{"compound": "amorphous As2Se3", "system": "reaction Se-Se + HCl → Se-Cl + H-Se of one molecule with one Se-Se bond, mean over 2 typical bonds", "method": "r2SCAN+rVV10", "remark": "barely checked against measurements; a learned potential made the glass; probably about 0.2 eV too low, to judge by coupled cluster on molecules; many such bonds gave no path; at some sites a higher saddle may lie on the way", "transition state energy E_TS (referenced to the free gas and pristine glass) [eV]": 1.21, "transition-state energy above the molecule's lowest state beside the bond [eV]": 1.45}
{"compound": "a-WO₃", "system": "reaction W-O + H2 → W-H + H-O of one molecule with one W-O bond, mean over 3 typical bonds", "method": "rev-vdW-DF2 on r2SCAN+rVV10 geometries", "remark": "barely checked against measurements; a learned potential made the glass; its cells are open ones, with large voids; probably about 0.2 eV too low, to judge by coupled cluster on molecules; the search is unsure in glasses with a metal; reducing the cations instead may be far more favourable; at some sites the attacked bond doesn't fully break", "transition state energy E_TS (referenced to the free gas and pristine glass) [eV]": 1.73}
{"compound": "SiOCN glass (H atomic fraction 11%, model stoichiometry Si₄₀O₄₀N₁₈C₁₀H₁₄)", "system": "reaction Si-C + HBr → Si-Br + H-C of one molecule with one Si-C bond, at one 1.84 Å bond picked as typical, with the attacked Si bonded to 1 O and 3 C, and the leaving C to 2 H and 2 Si at angles of 105°, 109° and 114° to the bond", "method": "r2SCAN+rVV10", "remark": "barely checked against measurements; the glass is a bond-switching model; probably about 0.2 eV too low, to judge by coupled cluster on molecules; the highest of 2 saddles; a higher saddle may lie on the way", "transition state energy E_TS (referenced to the free gas and pristine glass) [eV]": 2.42, "transition-state energy above the molecule's lowest state beside the bond [eV]": 3.02}
{"compound": "Si(100)-(2×1), with one Cl on each dimer atom", "system": "etch step (*Si)2(*SiCl)SiCl + Br(g) → Si-Br-Si, with the radical bridging the two atoms whose bond has parted (Br• breaking the Si-Si dimer bond), 1.18 nm² cell", "method": "rev-vdW-DF2//r2SCAN+rVV10", "remark": "r2SCAN+rVV10 missed its lab check on barriers; a barrierless path may exist; other bonds change too; semilocal DFT tends to lower or remove radicals' barriers; the path was followed in a higher electronic state; the saddle covers only part of the step; without the halogen atom's spin-orbit coupling", "transition state energy with respect to the separated reactants [eV]": -0.27}